Compound & System & Theory & Remark & IR band intensity per simulation cell (sum over both field directions parallel to the surface) [km/mol] \\
\hline
amorphous SiO2 surface with 4.1 OH groups per nm² & band of the antisymmetric Si-C stretch of CH3 bonded to Si (mixed with the rock of CH3 bonded to Si; skeletal bend at Si bonded to two C, N and O; one mode per cell) at the reacting site after the step O-H* + SiMe3(NEt2) → O-SiMe2(NEt2)* + CH4, 1.5 nm² cell & DFT (PBEsol) & not checked against measurements; one small patch, and a learned potential made the glass; the product may have lower forms; rough, from few k-points & 170 \\